Simulation summary

rev-vdW-DF2 + harmonic transition-state theory predicts that inward migration of H at the ZrSi2(021) surface with Si termination (axes c < a < b, 1.6 H atoms/nm², from its most stable site up to 2.58 Å deep to that 2.58 to 5.16 Å deep, no tunneling) (remark: not checked against measurements) has a log10 of the rate constant in s⁻¹ (200 °C) of 7.5, a log10 of the rate constant in s⁻¹ (300 °C) of 8.5 and a log10 of the rate constant in s⁻¹ (400 °C) of 9.2.
RPBE + harmonic transition-state theory on rescaled rev-vdW-DF2 geometries and vibrations predicts that O out-diffusion at the Pd(111) surface (adsorbed oxygen at 5.0 atoms per nm² (3 per cell), only the most loosely bound atom below the surface, moving from its most favorable site between 2.15 and 4.3 Å deep to the most favorable one at most 2.15 Å deep) (remark: not checked against measurements) has a log10 of the rate constant in s⁻¹ (200 °C) of 3.9, a log10 of the rate constant in s⁻¹ (300 °C) of 5.5 and a log10 of the rate constant in s⁻¹ (400 °C) of 6.6.
RPBE + harmonic transition-state theory on rescaled rev-vdW-DF2 geometries and vibrations gives H migration (outward) at Al3Ti(110) (Al termination) (H areal density 1.4 nm⁻², initial state: most stable site 2.15–5 Å deep, final state: most stable subsurface site ≤ 2.15 Å deep, no tunneling) (remark: not checked against measurements) a log10 of the rate constant in s⁻¹ (200 °C) of 10.7, a log10 of the rate constant in s⁻¹ (300 °C) of 11.1 and a log10 of the rate constant in s⁻¹ (400 °C) of 11.4.
r²SCAN+rVV10 + harmonic transition-state theory on rescaled rev-vdW-DF2 geometries and vibrations gives outward migration of nitrogen at the Ru(10-15) stepped surface (θ_N = 1.0 nm⁻², IS: lowest subsurface minimum at depth ≤ 2.15 Å, FS: lowest on-surface minimum) (remark: the same calculation in rev-vdW-DF2 missed its lab check; almost no barrier, so only a formal rate) a log10 of the rate constant in s⁻¹ (200 °C) of 12.7, a log10 of the rate constant in s⁻¹ (300 °C) of 12.8 and a log10 of the rate constant in s⁻¹ (400 °C) of 12.8.